Formula	Space group	Case	Functional	Ionization potential [eV]
YOF	C2/c	(011) facet	r2SCAN meta-GGA	6.02